According to r2SCAN, a Zn atom (bonded to 4 O; 3.29 Å from the defect) at an O vacancy (charge 0; the missing O was bonded to 4 Zn; nearest metals Zn at 1.5 Å, Zn at 1.6 Å, Zn at 1.9 Å, Zn at 2.2 Å and Zn at 3.1 Å) in a-Ga-Zn-O (cation ratio Ga:Zn = 1:2) (remark: such values missed their lab check; a learned potential made the glass; the sign means little, as η is near 1) has a ⁶⁷Zn quadrupole coupling constant (C_Q) of 25.2 MHz and a ηQ of 0.93.

At the r2SCAN level, a Zn atom (bonded to 5 O; 2.41 Å from the defect) at interstitial H (charge +1; as a hydroxyl; nearest metals Zn at 2.4 Å, Ga at 2.7 Å, Zn at 2.8 Å, Ga at 2.8 Å and Zn at 2.9 Å) in a-InGaZnO₄ at a low density of 5.53 g/cm³ (remark: such values missed their lab check; a learned potential made the glass) shows a ⁶⁷Zn quadrupole coupling constant (C_Q) of -25.2 MHz and a ηQ of 0.40.

At the LAK on r2SCAN geometries level, a Zn atom (bonded to 4 O; 3.67 Å from the defect) at an O vacancy holding one H (charge -1; as H on metal; the missing O was bonded to 1 In and 2 Zn; nearest metals Zn at 1.8 Å, In at 2.4 Å, Zn at 2.4 Å, In at 3.4 Å and Zn at 3.7 Å) in amorphous In-Zn oxide (In:Zn = 1:1) (remark: such values missed their lab check; a learned potential made the glass; it may ionize in a larger cell; metals trap two of the electrons, and in HSE06 such forms are almost never as stable as charge +1) shows a ⁶⁷Zn quadrupole coupling constant (C_Q) of 17.6 MHz.

According to LAK on r2SCAN geometries, a Zn atom (bonded to 4 O; 2.74 Å from the defect) at an O vacancy holding one H (charge +1; as H on metal; the missing O was bonded to 2 In and 2 Zn; nearest metals Zn at 1.9 Å, In at 2.2 Å, In at 2.4 Å, Zn at 2.7 Å and Zn at 3.6 Å) in a-In-Zn-O (cation ratio In:Zn = 1:5) (remark: such values missed their lab check; a learned potential made the glass) has a ⁶⁷Zn quadrupole coupling constant (C_Q) of -25.3 MHz.

At the HSE06 on r2SCAN geometries level, a Zn atom (with a share of the trapped electrons; neighbours O at 2.10, 2.12 and 2.14 Å; nearest metal Ga at 2.43 Å; 4.0 Å from the defect) at interstitial H (charge -1; as a hydroxyl; nearest metals Ga at 2.4 Å, Zn at 2.7 Å, Ga at 2.8 Å, Ga at 3.0 Å and Ga at 3.0 Å) in a-Ga-Zn-O (cation ratio Ga:Zn = 2:1) (remark: such values missed their lab check; a learned potential made the glass; metals trap two of the electrons) shows a ⁶⁷Zn quadrupole coupling constant (C_Q) of -19.8 MHz and a ηQ of 0.78.

According to HSE06 on r2SCAN geometries, a Zn atom (bonded to 4 O at 1.91 to 1.96 Å) in a-In-Zn-O (cation ratio In:Zn = 2:1) (non-defective cell, melt-quench realization 5) (remark: such values missed their lab check; a learned potential made the glass) has a ⁶⁷Zn quadrupole coupling constant (C_Q) of 15.3 MHz.

At the LAK on r2SCAN geometries level, a Zn atom (bonded to 4 O; 3.85 Å from the defect) at an O vacancy (charge +2; the missing O was bonded to 1 Ga and 2 Zn; nearest metals Ga at 2.4 Å, Zn at 2.7 Å, Zn at 2.7 Å, Zn at 2.7 Å and Zn at 2.8 Å) in amorphous Ga-Zn oxide (Ga:Zn = 1:5) (remark: such values missed their lab check; a learned potential made the glass) shows a ⁶⁷Zn quadrupole coupling constant (C_Q) of -16.9 MHz.

At the HSE06 on r2SCAN geometries level, a Zn atom (bonded to 4 O at 1.94 to 2.05 Å) (the lower in coupling of 2 such) in a-In-Zn-O (cation ratio In:Zn = 1:3) (non-defective cell, melt-quench realization 5) (remark: such values missed their lab check; a learned potential made the glass) shows a ⁶⁷Zn quadrupole coupling constant (C_Q) of 14.3 MHz.

According to r2SCAN, a Zn atom (bonded to 4 O; 3.31 Å from the defect) at an O vacancy holding one H (charge +1; as H on metal; the missing O was bonded to 1 In and 3 Zn; nearest metals Zn at 1.9 Å, Zn at 1.9 Å, In at 2.4 Å, Zn at 2.8 Å and In at 3.0 Å) in a-In-Zn-O (cation ratio In:Zn = 1:2) (remark: such values missed their lab check; a learned potential made the glass; includes a lasting rearrangement of the glass) has a ⁶⁷Zn quadrupole coupling constant (C_Q) of 23.6 MHz and a ηQ of 0.55.

According to LAK on r2SCAN geometries, a Zn atom (bonded to 4 O; to 5 O without the defect; 2.38 Å from the defect) at interstitial H (charge -1; as a hydroxyl; nearest metals Zn at 2.3 Å, Zn at 2.4 Å, Ga at 2.6 Å, Zn at 2.8 Å and Ga at 3.1 Å) in amorphous In-Ga-Zn oxide (In:Ga:Zn = 1:2:1) (remark: such values missed their lab check; a learned potential made the glass; metals trap two of the electrons, and in HSE06 such forms are almost never as stable as charge +1; the sign means little, as η is near 1) has a ⁶⁷Zn quadrupole coupling constant (C_Q) of -17.6 MHz.

According to LAK on r2SCAN geometries, a Zn atom (bonded to 4 O; 3.90 Å from the defect) at interstitial H (charge -1; as a hydroxyl; nearest metals Zn at 2.4 Å, Ga at 2.6 Å, In at 2.7 Å, In at 2.8 Å and Ga at 3.0 Å) in amorphous In-Ga-Zn-O (In:Ga:Zn = 2:3:1) (remark: such values missed their lab check; a learned potential made the glass; it may ionize in a larger cell; metals trap two of the electrons, and in HSE06 such forms are almost never as stable as charge +1; the sign means little, as η is near 1) has a ⁶⁷Zn quadrupole coupling constant (C_Q) of 15.5 MHz.

At the LAK on r2SCAN geometries level, a Zn atom (bonded to 4 O; to 5 O without the defect; 1.83 Å from the defect) at an O vacancy (charge 0; the missing O was bonded to 1 Ga and 3 Zn; nearest metals Zn at 1.4 Å, Zn at 1.8 Å, Zn at 2.1 Å, Ga at 2.2 Å and Ga at 3.5 Å) in amorphous Ga-Zn oxide (Ga:Zn = 1:1) (remark: such values missed their lab check; a learned potential made the glass; the sign means little, as η is near 1) shows a ⁶⁷Zn quadrupole coupling constant (C_Q) of -10.1 MHz.

At the r2SCAN level, a Zn atom (bonded to 4 O; 2.91 Å from the defect) at an O vacancy with one H 2.2 Å away (charge -1; as H on metal; the missing O was bonded to 2 In and 1 Zn; the metals nearest to the vacant site are Zn at 1.7 Å, In at 2.0 Å, In at 2.4 Å, Zn at 2.9 Å and Ga at 3.5 Å) in amorphous In-Ga-Zn-O (In:Ga:Zn = 2:1:2) (remark: such values missed their lab check; a learned potential made the glass; metals trap two of the electrons, and in HSE06 such forms are almost never as stable as charge +1; the sign means little, as η is near 1) shows a ⁶⁷Zn quadrupole coupling constant (C_Q) of -14.2 MHz and a ηQ of 0.97.

According to r2SCAN, a Zn atom (bonded to 4 O; 2.50 Å from the defect) at interstitial H (charge +1; as a hydroxyl; nearest metals Zn at 2.4 Å, In at 2.5 Å, Zn at 2.5 Å, Ga at 2.6 Å and Zn at 2.7 Å) in amorphous In-Ga-Zn-O (In:Ga:Zn = 3:2:1) (remark: such values missed their lab check; a learned potential made the glass) has a ⁶⁷Zn quadrupole coupling constant (C_Q) of 29.9 MHz and a ηQ of 0.46.

According to HSE06 on r2SCAN geometries, a Zn atom (bonded to 6 O at 1.91 to 2.27 Å) in amorphous In-Ga-Zn-O (In:Ga:Zn = 2:1:3) (non-defective cell, melt-quench realization 3) (remark: such values missed their lab check; a learned potential made the glass) has a ⁶⁷Zn quadrupole coupling constant (C_Q) of -26.9 MHz.

At the HSE06 on r2SCAN geometries level, a Zn atom (bonded to 4 O at 1.94 to 2.15 Å) in amorphous In-Ga-Zn-O (In:Ga:Zn = 5:1:6) (non-defective cell, melt-quench realization 5) (remark: such values missed their lab check; a learned potential made the glass) shows a ⁶⁷Zn quadrupole coupling constant (C_Q) of 21.8 MHz.

According to HSE06 on r2SCAN geometries, a Zn atom (neighbours O at 1.83, 1.88 and 1.89 Å; nearest metal Zn at 2.99 Å; 2.62 Å from the defect) at an O vacancy (charge +2; the missing O was bonded to 4 Zn; nearest metals Zn at 2.1 Å, Zn at 2.6 Å, Zn at 2.8 Å, Zn at 2.9 Å and Ga at 3.5 Å) in amorphous In-Ga-Zn-O (In:Ga:Zn = 1:3:6) (remark: such values missed their lab check; a learned potential made the glass) has a ⁶⁷Zn quadrupole coupling constant (C_Q) of 59.0 MHz and a ηQ of 0.18.

According to HSE06 on r2SCAN geometries, a Zn atom (bonded to 4 O at 1.94 to 2.00 Å) in a-Ga-Zn-O (cation ratio Ga:Zn = 5:1) (non-defective cell, melt-quench realization 7) (remark: such values missed their lab check; a learned potential made the glass) has a ⁶⁷Zn quadrupole coupling constant (C_Q) of 15.8 MHz.

At the HSE06 on r2SCAN geometries level, a Zn atom (bonded to 4 O; 3.94 Å from the defect) at an O vacancy (charge 0; the missing O was bonded to 2 In and 1 Ga; nearest metals Ga at 1.6 Å, In at 1.8 Å, In at 2.5 Å, In at 3.3 Å and In at 3.5 Å) in amorphous In-Ga-Zn-O (In:Ga:Zn = 4:1:1) (remark: such values missed their lab check; a learned potential made the glass) shows a ⁶⁷Zn quadrupole coupling constant (C_Q) of 8.8 MHz.

According to r2SCAN, a Zn atom (bonded to 4 O; 3.86 Å from the defect) at interstitial H (charge -1; as H on metal; nearest metals Ga at 1.7 Å, Zn at 2.2 Å, In at 2.2 Å, Zn at 2.8 Å and In at 3.1 Å) in amorphous In-Ga-Zn oxide (In:Ga:Zn = 1:1:2) (remark: such values missed their lab check; a learned potential made the glass; usually not the lowest form at this charge) has a ⁶⁷Zn quadrupole coupling constant (C_Q) of 25.9 MHz and a ηQ of 0.40.